DFT results

Calculations on Sc4Sn3Ge in Pmm2 with r2SCAN yield a ΔH_f of -0.7 eV atom⁻¹.